Calculations on O5 Os1 Rb1 Sr2 [#71] with DFT-r2SCAN yield a CBM effective mass of 2.00 m0.